DFT results

Pt4In in I4/m, (100) surface, 6.3 Å film
functional: HISS
work function Φ: 4.98 eV